First-principles data

When C12H8CuN6O7 (C2/c) is calculated with r²SCAN+rVV10 shifted to the HSE06 gap, the refractive index at 589 nm (at 49° from a) is 1.62, the refractive index at 589 nm (along b) is 1.81 and the refractive index at 589 nm (at 27° from c) is 2.00.